According to r²SCAN+rVV10, the reaction Si-C + H2 → Si-H + H-C of one molecule with one Si-C bond in hydrogenated amorphous silicon carbide (SiC:H) with 42% H (modelled as Si40C44H60) (at one 1.88 Å bond picked as typical, with the attacked Si bonded to 4 C, and the leaving C to 2 H and 2 Si at angles of 107°, 108° and 111° to the bond, with the molecule beside it, before it reacts) (remark: the glass is a bond-switching model) has a Si–C distance (attacked atom to leaving atom) of 1.88 angstrom, a d(Si–H) between the attacked atom and the attacking atom from the molecule of 4.77 angstrom, an attacking hydrogen–transferred hydrogen separation of 0.75 angstrom and an interatomic distance between the departing C and the migrating H of 3.41 angstrom.
At the r²SCAN+rVV10 level, the reaction Si-C + H2O → Si-OH + H-C of one molecule with one Si-C bond in a-SiCN:H (39 at.% H, Si36N22C28H54) (at one 1.92 Å bond picked for a low transition state, with the attacked Si bonded to 2 N and 2 C, and the leaving C to 1 H and 3 Si at angles of 93°, 102° and 146° to the bond, with the molecule beside it, before it reacts) (remark: the glass is a bond-switching model) shows a Si–C distance (attacked atom to leaving atom) of 1.93 angstrom, a Si–O distance (attacked atom to the molecule's O) of 4.22 angstrom, a separation between the incoming molecule's O and the transferred H of 0.97 angstrom and an interatomic distance between the departing C and the migrating H of 5.05 angstrom.